Calculated properties

Within HSEsol, tetragonal TiAgZnIn (P4mm, no. 99) is found to have a theoretical energy band gap of 0.00 eV. Within r2SCAN+SOC, the (101) tetragonal NbPd2Al3 surface (P4/mmm, no. 123) (d_slab = 11.3 Å) is found to have a theoretical energy band gap of 0.00 eV. Within SOGGA, the (10-11) rhombohedral Fe4Ni surface (R-3m, no. 166) (d_slab = 8.4 Å) is found to have a magnetization M of 2.32 μB per atom. Within SevenNet-l3i5 (machine-learned potential), RbMo3Se3 (P63/m) is found to have a heat of formation of -0.74 eV atom⁻¹.